Calculated properties

When Mg3Sc2Au2Zn (P-4m2, #115) is calculated with r2SCAN meta-GGA, the unit-cell parameter a is 4.691 angstrom and the c-axis length is 6.751 angstrom.
We ran r2SCAN meta-GGA on Ag7Al (P4/mmm) and found that its unit-cell parameter a is 4.093 angstrom and its c-axis length is 8.106 angstrom.
We ran r2SCAN meta-GGA on Ta4W3 (R-3m, #166) and found that its unit-cell parameter a is 4.568 angstrom and its c-axis length is 19.66 angstrom.
We ran r2SCAN meta-GGA on Ni2ZrGe2 (P4/nmm, #129) and found that its unit-cell parameter a is 3.834 angstrom and its c-axis length is 9.926 angstrom.